{"compound": "O interstitial in amorphous In-Ga-Zn-O (In:Ga:Zn = 3:1:2)", "system": "incorporated as peroxide when the defect charge is 0, one O forming bonds of 2.15 and 2.17 Å to In, the other of 2.00 Å to Zn and 2.26 Å to In", "method": "DD-PBE0", "remark": "a learned potential made the glass; not checked against measurements, and a related check on crystals missed; a single hole may be bound too weakly; one site in one model", "transition level below conduction band (0/-1) [eV]": 0.95, "transition level below conduction band (-1/-2) [eV]": 1.49, "transition level above valence band (0/-1) [eV]": 2.06, "transition level above valence band (-1/-2) [eV]": 1.52}
{"compound": "3-atom cluster of nickel on an α-cristobalite SiO2(101) slab terminated with 4.9 single silanols nm⁻²", "system": "prior to any reaction with the substrate", "method": "rev-vdW-DF2", "remark": "the same calculation in r2SCAN+rVV10 missed its lab check; rests on an intact structure that is metastable against reacting with the surface; the flat form isn't level", "energy of the heaped or upright form less the flat-lying form [eV]": 0.01}